Ga<sub>5</sub>Al<sub>2</sub>As<sub>5</sub>Sb<sub>2</sub> [P1, no. 1], neutral Al on the As site (site 3 of 5), supercell of 28 atoms by DFT (r2SCAN) => avg. 1NN radial relaxation around the defect (+ outward, − inward) 0.047 Å, largest host-atom relaxation distance 0.113 Å